First-principles data

| Crystal | Space group | Method | Result |
|---|---|---|---|
| ZrCoH$_3$ | Cmcm | r²SCAN | calculated bandgap energy 0.00 eV |
| Li$_3$Cd$_2$RuO$_6$ | C2/m | r²SCAN | effective mass of electrons along the crystallographic b axis 1.1 m_e; a-axis electron effective mass 3.6 m_e |
| Cs$_4$CaCd$_3$Br$_{12}$ | Im$\bar{3}$m | r2SCAN+rVV10 | energy offset between the first and second valence bands 0.00 eV |
| Ca$_2$SeCl$_2$ | R$\bar{3}$m | HSE06 | calculated smallest direct gap 4.99 eV; calculated band gap in the presence of spin-orbit coupling 4.21 eV; calculated min. direct gap (incl. SOC) 4.96 eV |
| Ca2SnMoO6 | P21/c | r²SCAN | shear modulus μ 81.5 GPa; tensile modulus 211 GPa; Poisson's ratio 0.30; mass per unit volume 5.32 g/cc; modulus of hydrostatic compression 172 GPa; A$_U$ 0.15 |
| La$_2$CuBi$_4$ | P$\bar{4}$m2 | r2SCAN+rVV10 | abs. cross section per particle volume (small sphere in water, 400–700 nm) 16 μm²/μm³; abs. cross section per particle volume (small sphere in water, 700–1350 nm) 7.9 μm²/μm³ |
| Pd$_2$Pt$_5$Al | Pbam | r²SCAN | width of the photon-energy range with hyperbolic dispersion 0.00 eV; mean ε2 over 800–2500 nm (interband only, no Drude term) 75 |
| hcp Os | - | r²SCAN | abs. cross section per particle volume (small sphere in water, 400–700 nm) 5.2 μm²/μm³; abs. cross section per particle volume (small sphere in water, 700–1350 nm) 5.9 μm²/μm³ |
| Sc$_5$Pd$_6$Al | Immm | r²SCAN | enthalpy of formation -0.90 eV per atom |
| YNi3Pt2 | P6/mmm | r²SCAN | net magnetic moment μ 0.32 μB per atom |
| Na$_2$Ce$_2$TiSiO$_6$(CO$_3$)$_2$ | P$\bar{1}$ | r2SCAN+U | calculated bandgap energy 1.50 eV |
| Ti$_2$O(PO$_4$)$_2$·2H$_2$O | P$\bar{1}$ | r2SCAN shifted to the HSE06 gap | refractive index at 42° from [001] at a wavelength of 589 nm 1.77; refractive index at 589 nm for light polarized at 46° to a 1.84; n (λ = 589 nm, E at 13° to b) 1.88 |
| RbAgZrTe$_2$S | P2$_1$/m | r2SCAN+rVV10 | energy offset between the first and second valence bands 0.66 eV |
| Zr$_4$ZnAlN$_2$ | P$\bar{6}$m2 | r²SCAN | bare intraband plasma frequency ħω_p 2.75 eV; minimum unscreened ħω_p over polarizations 2.28 eV; lowest volume plasmon energy E$_p$ 15.08 eV; α$_s$ (opaque sample) 44 %; daylight transmittance of a 10 nm film 25 %; width of the photon-energy range with hyperbolic dispersion 0.00 eV |
| Sr$_2$GeSe$_4$ | P2$_1$/m | r2SCAN+rVV10 | Ge–Se nearest-neighbor distance 2.34 Å; Sr–Se nearest-neighbor distance 3.11 Å |
| Ta$_{15}$Nb | Cmmm | r²SCAN | average QTAIM atomic volume of Ta 18.1 Å^3; average QTAIM atomic volume of Nb 16.9 Å^3 |
| Sr$_2$Ag$_6$ZnGa | C2/m | r²SCAN | reflectance (λ = 450 nm) 70 %; reflectance (λ = 550 nm) 72 %; reflectance (λ = 633 nm) 70 %; reflectance (λ = 650 nm) 70 % |
| PtCd | P4/mmm | r²SCAN | stiffness matrix element C$_{11}$ 236 GPa; stiffness matrix element C$_{12}$ 95.6 GPa; stiffness matrix element C$_{13}$ 141 GPa; stiffness matrix element C$_{33}$ 207 GPa; stiffness matrix element C$_{44}$ 70.3 GPa; stiffness matrix element C$_{66}$ 43.9 GPa |
| CdMnIn4S8 | P-4 | r2SCAN+rVV10 | net magnetic moment μ 0.00 μB per atom |
| C$_5$H$_5$CuN$_4$ | Pca2$_1$ | r2SCAN+rVV10 | enthalpy of formation 0.01 eV per atom |
| CaAg$_7$Zn$_5$ | Imm2 | r²SCAN | ε′(633 nm) -21; Im(ε) at 633 nm 12 |
| La$_3$IrIn$_5$ | P$\bar{6}$2m | r²SCAN | stiffness matrix element C$_{11}$ 105 GPa; stiffness matrix element C$_{12}$ 41.0 GPa; stiffness matrix element C$_{13}$ 45.1 GPa; stiffness matrix element C$_{33}$ 110 GPa; stiffness matrix element C$_{44}$ 50.3 GPa |
| La2Co2O3Se2 | I4/mmm | r²SCAN | electron effective mass for density of states calculations 7.4 m_e; effective conduction band density of states (300 K) 5e+20 cm^-3; splitting between the lowest CB and the next like-spin CB 0.14 eV; m$_h$* 19 m_e; hole DOS effective mass 15 m_e; valence-band effective DOS at 300 K 1.4e+21 cm^-3 |
| Ba$_5$Ga$_2$Ge$_7$ | C2/m | r²SCAN | enthalpy of formation -0.65 eV per atom |
| YRh$_8$P$_2$ | C2/m | r²SCAN | ε′(633 nm) -12; Im(ε) at 633 nm 28 |
| CaAgIn$_6$ | P4/mmm | r²SCAN | partial DOS of Ca 3d states at E$_F$ per eV and Ca atom 0.25; partial DOS of Ag 4d states at E$_F$ per eV and Ag atom 0.035; partial DOS of In 5s states at E$_F$ per eV and In atom 0.085; partial DOS of In 5p states at E$_F$ per eV and In atom 0.27 |
| AcMn$_3$Ga$_4$O$_{12}$ | Im$\bar{3}$ | HSE06 | calculated smallest direct gap 4.32 eV; calculated band gap in the presence of spin-orbit coupling 4.24 eV |
| BaMgAu$_2$Al | I$\bar{4}$m2 | r²SCAN | Ba-site V$_{zz}$ 2.84 ×10²¹ V/m²; (V$_{xx}$ − V$_{yy}$)/V$_{zz}$ at the Ba site 0.00; magnitude of the Ba quadrupole coupling constant 16.2 MHz; frequency of the uppermost Ba NQR line 8.10 MHz; Mg-site V$_{zz}$ 0.77 ×10²¹ V/m²; (V$_{xx}$ − V$_{yy}$)/V$_{zz}$ at the Mg site 0.00 |
| BaAuO$_2$ | C2/m | r²SCAN | formation energy relative to the convex hull 54 meV/atom; cohesive energy (E$_{coh}$) 4.42 eV per atom; mass per unit volume 8.42 g/cc; SOC-corrected formation energy -1.641 eV per atom |
| Sc$_3$HfAl$_8$ | R3m | r²SCAN | mean ε2 over 800–2500 nm (interband only, no Drude term) 30 |
| Mg3AuAl3Si2 | P-62m | r²SCAN | enthalpy of formation -0.26 eV per atom |
| LiCeU2Se4 | P2/m | r²SCAN | D(E$_F$) with spin-orbit interaction 0.49 per eV per atom |